the reaction CH3C(C)C(CH2)O* → CH3C(C)C(CH)O* + H* on Ru(0001) / rev-vdW-DF2 / breaking C-H bond distance at the TS: 1.71 Å / magnitude of the TS imaginary frequency with the slab atoms held fixed: 800 cm⁻¹ / net adsorbate charge at the transition state from Bader analysis: -1.10 e / zero-point energy correction to the forward activation energy: -0.17 eV
elementary step cyclo[CH2CH2CH2CH2CHCH]* → cyclo[CH2CH2CH2CHCHCH]* + H* on the Mo(321) surface / rev-vdW-DF2 / breaking C-H bond distance at the TS: 1.53 Å / magnitude of the TS imaginary frequency with the slab atoms held fixed: 735 cm⁻¹ / net adsorbate charge at the transition state from Bader analysis: -0.66 e / zero-point energy correction to the forward activation energy: -0.09 eV
the reaction Ir(acac)(CO)2* → Ir(CH3C(O)CC(CH3)O)(CO)2* + H* on Ir(111) precovered with 7.4 O per nm², 1.61 nm² cell, acac: acetylacetonate / rev-vdW-DF2 / breaking C-H bond distance at the TS: 1.51 Å / magnitude of the TS imaginary frequency with the slab atoms held fixed: 697 cm⁻¹ / net adsorbate charge at the transition state from Bader analysis: 0.03 e / zero-point energy correction to the forward activation energy: -0.19 eV
elementary step cyclo[CCH(O)CH2CH2CCHCH2CH]* → cyclo[CCH(O)CH2CH2CCHCHCH]* + H* on the Rh(211) surface / rev-vdW-DF2 / breaking C-H bond distance at the TS: 1.21 Å / magnitude of the TS imaginary frequency with the slab atoms held fixed: 311 cm⁻¹ / net adsorbate charge at the transition state from Bader analysis: -0.85 e / zero-point energy correction to the forward activation energy: -0.11 eV